Computed values

crystal & symmetry & measured & method & remark & result \\
\hline
Cs2MgSi & Cmcm & - & PET-OMat-S (machine-learned potential) & - & Voigt–Reuss–Hill shear modulus 5.67 GPa; Young's modulus E in the Hill approximation 14.36 GPa; Poisson's ratio ν$_H$ in the Hill approximation 0.265; polycrystalline longitudinal elastic wave velocity v$_l$ 2.402 km s⁻¹; polycrystalline transverse sound velocity 1.358 km s⁻¹; Debye characteristic temperature from elastic data 128.4 K \\
Au4LiPd2 & Immm & - & PET-MAD-S 1.6 (machine-learned potential) & - & Voigt–Reuss–Hill shear modulus 28.79 GPa; Young's modulus E in the Hill approximation 79.88 GPa; highest zone-center phonon frequency of the computed cell 327.6 cm^-1; excess enthalpy over a mechanical mixture of Immm Au$_4$Li$_3$ and Immm Au$_4$Pd$_3$ -18.74 meV per atom; Poisson's ratio ν$_H$ in the Hill approximation 0.388; polycrystalline longitudinal elastic wave velocity v$_l$ 3.266 km s⁻¹ \\
TaW$_5$Au$_2$ & P$\bar{4}$m2 & - & EAM (force field) & - & Voigt–Reuss–Hill shear modulus 112.8 GPa; Young's modulus E in the Hill approximation 300.8 GPa; highest zone-center phonon frequency of the computed cell 257.9 cm^-1; excess enthalpy over a mechanical mixture of Pm$\bar{3}$n W$_3$Au and Pm$\bar{3}$n Ta$_3$Au -5.940 meV per atom; Poisson's ratio ν$_H$ in the Hill approximation 0.333; polycrystalline longitudinal elastic wave velocity v$_l$ 5.015 km s⁻¹ \\
Zr6Ni2LiCu3Al6 & P-6 & - & MACE-MPA-0 (machine-learned potential) & - & Voigt–Reuss–Hill shear modulus 52.83 GPa; Young's modulus E in the Hill approximation 137.1 GPa; highest zone-center phonon frequency of the computed cell 417.2 cm^-1; excess enthalpy over a mechanical mixture of P$\bar{6}$2m Zr$_3$NiCu$_2$Al$_3$ and P$\bar{6}$2m Zr$_3$NiLi$_2$Al$_3$ 1.732 meV per atom; Poisson's ratio ν$_H$ in the Hill approximation 0.298; polycrystalline longitudinal elastic wave velocity v$_l$ 5.658 km s⁻¹ \\
Co2NiAg & P4mm & - & EAM (force field) & - & Voigt–Reuss–Hill shear modulus 46.32 GPa; Young's modulus E in the Hill approximation 124.9 GPa; c$_{11}$ 209.3 GPa; c$_{12}$ 77.70 GPa; c$_{13}$ 125.5 GPa; c$_{33}$ 163.1 GPa \\
Ta2WAl & P4/mmm & - & PET-MAD-S 1.6 (machine-learned potential) & - & Voigt–Reuss–Hill shear modulus 77.51 GPa; Young's modulus E in the Hill approximation 202.9 GPa; c$_{11}$ 248.2 GPa; c$_{12}$ 146.8 GPa; c$_{13}$ 131.1 GPa; c$_{33}$ 276.3 GPa \\
ordered Hg$_{0.5}$Zn$_{0.5}$S$_{0.75}$Te$_{0.25}$ & P3m1 & - & MACE-MPA-0 (machine-learned potential) & - & Voigt–Reuss–Hill shear modulus 14.64 GPa; Young's modulus E in the Hill approximation 39.64 GPa; c$_{11}$ 60.89 GPa; c$_{12}$ 32.26 GPa; c$_{13}$ 34.22 GPa; c$_{33}$ 89.37 GPa \\
CaCuAl & Pnma & - & PET-OMat-S (machine-learned potential) & - & Voigt–Reuss–Hill shear modulus 28.52 GPa; Young's modulus E in the Hill approximation 73.32 GPa; Poisson's ratio ν$_H$ in the Hill approximation 0.285; polycrystalline longitudinal elastic wave velocity v$_l$ 5.129 km s⁻¹; polycrystalline transverse sound velocity 2.810 km s⁻¹; Debye characteristic temperature from elastic data 343.6 K \\
SnGe$_7$Si$_4$ & Pm & - & DFT (PBEsol) & - & Voigt–Reuss–Hill shear modulus 49.22 GPa; Young's modulus E in the Hill approximation 120.7 GPa; Poisson's ratio ν$_H$ in the Hill approximation 0.226; Vickers hardness predicted by an empirical model 7.432 GPa \\
Sc3GaAl2N6 & Cm & - & PET-MAD-S 1.6 (machine-learned potential) & - & Voigt–Reuss–Hill shear modulus 69.86 GPa; Young's modulus E in the Hill approximation 182.5 GPa; Poisson's ratio ν$_H$ in the Hill approximation 0.306 \\
ZrMnGe$_2$ & P4/nmm & - & PET-OMat-S (machine-learned potential) & - & Voigt–Reuss–Hill shear modulus 74.24 GPa; Young's modulus E in the Hill approximation 182.8 GPa; c$_{11}$ 185.5 GPa; c$_{12}$ 100.9 GPa; c$_{13}$ 70.28 GPa; c$_{33}$ 171.1 GPa \\
Zr$_2$TiIr$_2$RhIn$_3$ & Amm2 & - & PET-MAD-S 1.6 (machine-learned potential) & - & Voigt–Reuss–Hill shear modulus 56.43 GPa; Young's modulus E in the Hill approximation 149.4 GPa; highest zone-center phonon frequency of the computed cell 238.2 cm^-1; excess enthalpy over a mechanical mixture of P$\bar{6}$2m Zr$_3$Ir$_2$RhIn$_3$ and P$\bar{6}$2m Ti$_3$Ir$_2$RhIn$_3$ 15.59 meV per atom; Poisson's ratio ν$_H$ in the Hill approximation 0.324; polycrystalline longitudinal elastic wave velocity v$_l$ 4.480 km s⁻¹ \\
Fe$_2$Ni$_5$ & C2/m & - & MACE-MPA-0 (machine-learned potential) & - & Voigt–Reuss–Hill shear modulus 84.29 GPa; Young's modulus E in the Hill approximation 219.9 GPa; Poisson's ratio ν$_H$ in the Hill approximation 0.304; polycrystalline longitudinal elastic wave velocity v$_l$ 5.919 km s⁻¹; polycrystalline transverse sound velocity 3.139 km s⁻¹; Debye characteristic temperature from elastic data 466.3 K \\
ScPd$_2$Ga & P6$_3$/mmc & - & PET-OMat-S (machine-learned potential) & - & Voigt–Reuss–Hill shear modulus 34.66 GPa; Young's modulus E in the Hill approximation 94.52 GPa; c$_{11}$ 176.2 GPa; c$_{12}$ 91.33 GPa; c$_{13}$ 84.56 GPa; c$_{33}$ 166.9 GPa \\
Ra$_2$TeH$_2$ & I4/mmm & - & r2SCAN meta-GGA & - & Voigt–Reuss–Hill shear modulus 16.47 GPa; Young's modulus E in the Hill approximation 41.71 GPa; c$_{11}$ 64.08 GPa; c$_{12}$ 12.78 GPa; c$_{13}$ 18.65 GPa; c$_{33}$ 42.51 GPa \\
BaY$_2$O$_4$ & Fd$\bar{3}$m & BaY2O4 (orthorhombic, Pnma): Young's modulus 108 GPa & WC & - & Voigt–Reuss–Hill shear modulus 31.62 GPa; Young's modulus E in the Hill approximation 86.71 GPa; c$_{11}$ 134.0 GPa; c$_{12}$ 101.1 GPa; c$_{44}$ 48.90 GPa; Poisson's ratio ν$_H$ in the Hill approximation 0.371 \\
TiAlO3 & Pnma & - & SevenNet-0 (machine-learned potential) & - & Voigt–Reuss–Hill shear modulus 88.53 GPa; Young's modulus E in the Hill approximation 232.4 GPa; highest zone-center phonon frequency of the computed cell 682.9 cm^-1; excess enthalpy over a mechanical mixture of Pbcn Al$_2$O$_3$ and Pbcn Ti$_2$O$_3$ 63.22 meV per atom; Poisson's ratio ν$_H$ in the Hill approximation 0.312; polycrystalline longitudinal elastic wave velocity v$_l$ 8.579 km s⁻¹ \\
ordered Hf$_{0.75}$Zr$_{0.25}$O$_2$ & I$\bar{4}$2m & - & DFT (PBEsol) & - & Voigt–Reuss–Hill shear modulus 76.19 GPa; Young's modulus E in the Hill approximation 203.1 GPa; excess enthalpy over a mechanical mixture of P42/nmc HfO$_2$ and P42/nmc ZrO$_2$ 0.655 meV per atom; Poisson's ratio ν$_H$ in the Hill approximation 0.333 \\
Mg3BN3 & P4/mmm & - & PET-MAD-S 1.6 (machine-learned potential) & - & Voigt–Reuss–Hill shear modulus 50.03 GPa; Young's modulus E in the Hill approximation 131.6 GPa; c$_{11}$ 275.5 GPa; c$_{12}$ 26.23 GPa; c$_{13}$ 42.80 GPa; c$_{33}$ 293.0 GPa \\
In$_3$PAsSb & Pm & - & PET-MAD-S 1.6+D3(BJ) (machine-learned potential) & - & Voigt–Reuss–Hill shear modulus 24.51 GPa; Young's modulus E in the Hill approximation 64.08 GPa; Poisson's ratio ν$_H$ in the Hill approximation 0.307; Vickers hardness predicted by an empirical model 3.701 GPa \\
YAgS$_2$ & P2$_1$2$_1$2$_1$ & - & MACE-MPA-0 (machine-learned potential) & - & Voigt–Reuss–Hill shear modulus 23.78 GPa; Young's modulus E in the Hill approximation 62.63 GPa; Poisson's ratio ν$_H$ in the Hill approximation 0.317 \\
WCo$_2$Ni & I$\bar{4}$m2 & - & SevenNet-0 (machine-learned potential) & - & Voigt–Reuss–Hill shear modulus 73.01 GPa; Young's modulus E in the Hill approximation 199.7 GPa; c$_{11}$ 300.6 GPa; c$_{12}$ 236.4 GPa; c$_{13}$ 217.6 GPa; c$_{33}$ 323.4 GPa \\
Zr$_6$Bi$_2$SbO$_6$ & Fmmm & - & MACE-MPA-0 (machine-learned potential) & - & Voigt–Reuss–Hill shear modulus 44.56 GPa; Young's modulus E in the Hill approximation 116.7 GPa; highest zone-center phonon frequency of the computed cell 498.1 cm^-1; excess enthalpy over a mechanical mixture of I4/mmm Zr$_2$BiO$_2$ and I4/mmm Zr$_2$SbO$_2$ 0.516 meV per atom; Poisson's ratio ν$_H$ in the Hill approximation 0.309; polycrystalline longitudinal elastic wave velocity v$_l$ 4.471 km s⁻¹ \\
FeNi$_4$Al$_3$ & Cmmm & - & r2SCAN meta-GGA & not the ground state; doubtful & Voigt–Reuss–Hill shear modulus 71.73 GPa; Young's modulus E in the Hill approximation 189.8 GPa; highest zone-center phonon frequency of the computed cell 375.2 cm^-1; orbital moment of the most magnetic element 0.034 Bohr magnetons; Poisson's ratio ν$_H$ in the Hill approximation 0.323; polycrystalline longitudinal elastic wave velocity v$_l$ 6.447 km s⁻¹ \\
ZrSc7Si & Fmm2 & - & MACE-MPA-0 (machine-learned potential) & - & Voigt–Reuss–Hill shear modulus 33.36 GPa; Young's modulus E in the Hill approximation 85.45 GPa; highest zone-center phonon frequency of the computed cell 239.1 cm^-1; excess enthalpy over a mechanical mixture of I4/mmm Sc$_8$Si and I4/mmm Zr$_8$Si -2.028 meV per atom; Poisson's ratio ν$_H$ in the Hill approximation 0.281; polycrystalline longitudinal elastic wave velocity v$_l$ 5.518 km s⁻¹ \\
BaAl$_2$Ti$_2$O$_8$ & P$\bar{3}$ & - & SevenNet-l3i5 (machine-learned potential) & - & Voigt–Reuss–Hill shear modulus 26.95 GPa; Young's modulus E in the Hill approximation 71.24 GPa; c$_{11}$ 117.6 GPa; c$_{12}$ 54.70 GPa; c$_{13}$ 43.00 GPa; c$_{33}$ 90.29 GPa \\
LaYLu$_4$N$_6$ & C2 & - & PET-MAD-S 1.6 (machine-learned potential) & - & Voigt–Reuss–Hill shear modulus 126.4 GPa; Young's modulus E in the Hill approximation 296.6 GPa; highest zone-center phonon frequency of the computed cell 580.1 cm^-1; Poisson's ratio ν$_H$ in the Hill approximation 0.173; polycrystalline longitudinal elastic wave velocity v$_l$ 5.702 km s⁻¹; polycrystalline transverse sound velocity 3.584 km s⁻¹ \\
Sr$_2$LiAg$_3$Al$_2$Se$_8$ & P2 & - & SevenNet-0 (machine-learned potential) & doubtful: it relaxed to a cell whose proportions differ from the given one's by over 8% & Voigt–Reuss–Hill shear modulus 9.68 GPa; Young's modulus E in the Hill approximation 26.29 GPa; highest zone-center phonon frequency of the computed cell 332.5 cm^-1; excess enthalpy over a mechanical mixture of I222 SrAg$_2$AlSe$_4$ and I222 SrLi$_2$AlSe$_4$ -1.362 meV per atom; Poisson's ratio ν$_H$ in the Hill approximation 0.357; polycrystalline longitudinal elastic wave velocity v$_l$ 3.028 km s⁻¹ \\
LiFeHfTiO$_6$ & R3 & - & MACE-MPA-0 (machine-learned potential) & - & Voigt–Reuss–Hill shear modulus 55.26 GPa; Young's modulus E in the Hill approximation 143.6 GPa; c$_{11}$ 232.6 GPa; c$_{12}$ 101.2 GPa; c$_{13}$ 57.06 GPa; c$_{33}$ 190.1 GPa \\
ordered Cd$_{0.5}$Zn$_{0.5}$O & C2/m & - & DFT (PBEsol) & - & Voigt–Reuss–Hill shear modulus 50.80 GPa; Young's modulus E in the Hill approximation 138.1 GPa; Poisson's ratio ν$_H$ in the Hill approximation 0.359; polycrystalline longitudinal elastic wave velocity v$_l$ 5.487 km s⁻¹; polycrystalline transverse sound velocity 2.572 km s⁻¹; Debye characteristic temperature from elastic data 383.7 K \\
ordered ScAl$_{1.5}$In$_{0.5}$Te$_4$ & C2/m & - & PET-MAD-S 1.6 (machine-learned potential) & - & Voigt–Reuss–Hill shear modulus 20.40 GPa; Young's modulus E in the Hill approximation 53.50 GPa; highest zone-center phonon frequency of the computed cell 282.0 cm^-1; excess enthalpy over a mechanical mixture of Imma ScIn$_2$Te$_4$ and Imma ScAl$_2$Te$_4$ 4.390 meV per atom; Poisson's ratio ν$_H$ in the Hill approximation 0.312; polycrystalline longitudinal elastic wave velocity v$_l$ 3.827 km s⁻¹ \\
Zn$_2$CdIn$_3$P$_3$Se$_3$ & Cm & - & PET-MAD-S 1.6 (machine-learned potential) & - & Voigt–Reuss–Hill shear modulus 26.43 GPa; Young's modulus E in the Hill approximation 69.06 GPa; highest zone-center phonon frequency of the computed cell 349.8 cm^-1; excess enthalpy over a mechanical mixture of R3m CdInPSe and R3m ZnInPSe -1.96 meV per atom; Poisson's ratio ν$_H$ in the Hill approximation 0.306; polycrystalline longitudinal elastic wave velocity v$_l$ 4.340 km s⁻¹ \\